First-principles data

According to r²SCAN+rVV10, polar orthorhombic (Pca21) HfO₂ with Gd on 6.25% of the cation sites and compensating vacancies on 1.56% of the O sites (clamped to the polar phase's (001) plane at +1% biaxial strain, in its own lowest orientation, one quasi-random Hf30Gd2O63 cell) (remark: not checked against measurements) has a relative energy with respect to the ferroelectric Pca2_1 film of -5.7 meV per formula unit. At the DFT-LDA level, antipolar orthorhombic (Pbca) HfO2 with Y on 12.5% of the cation sites and compensating vacancies on 3.12% of the O sites (clamped to the polar phase's (001) plane at -2% biaxial strain, in its own lowest orientation, one quasi-random Hf28Y4O62 cell) (remark: not checked against measurements) shows a relative energy with respect to the ferroelectric Pca2_1 film of -34.6 meV per formula unit.